Compound  System  Method  Remark  ¹⁷O quadrupolar coupling constant C_Q [MHz]
non-crystalline InGaZnO4 formed by cooling at 270 kelvin per picosecond  O atom (bonded to 1 In, 2 Ga and 1 Zn at 1.94 to 2.26 Å), quenched, defect-free, sample ID 4  r2SCAN with semicore states  such values missed their lab check; a learned potential made the glass  -2.09